First-principles data

crystal	space group	system	method	result	observed
WTe2	P-6m2	free-standing 2D crystal, 3 layers	LDA+SOC	computed bandgap energy 0.74 eV	WTe2 (1T', 6-layer polytype): band gap 0.06 eV (quantum spin Hall monolayer on bilayer graphene/6H-SiC, scanning tunneling spectroscopy)
Mn2Au3Al	P4mm	V_{Au}^× center (next to 5 Au and 5 Mn), 24-atom cell	DFT-PBEsol	average DOS within approximately ±0.4 eV of the Fermi level 0.561 states/eV per atom; DOS spin polarization near E_F -40.75 %; total magnetization of the cell 32.15 μB; largest single-site spin moment (m_max) 4.006 μB	-
TiV4Cr	C2/m	-	DFT-r2SCAN	average DOS within approximately ±0.4 eV of the Fermi level 1.444 states/eV per atom	-
CaTlBr3	-	free-standing 2D crystal	DFT-HSE06	conduction band minimum below the vacuum level 2.29 eV	-
Tl5Br4I	I4/mmm	(110) surface, 10.0 Å film	DFT-r2SCAN	ionisation energy 5.45 eV	-
W3MoSe5Te3	P1	Se_{Te}^× center (next to 3 W), 24-atom cell	DFT-HSE06	computed largest spacing between adjacent energy levels near the Fermi level 1.361 eV; computed energy gap between occupied and unoccupied states 1.361 eV	-
Ti2CoNi2Si4	P3m1	neutral Ni vacancy (next to 5 Si and 3 Ti), 36-atom cell	DFT-PBEsol	average DOS within approximately ±0.4 eV of the Fermi level 0.379 states/eV per atom	-
(101) scheelite GdNbO4 surface	-	9.4 Å film	DFT-HSE06	net magnetization 1.17 μ_B/atom	-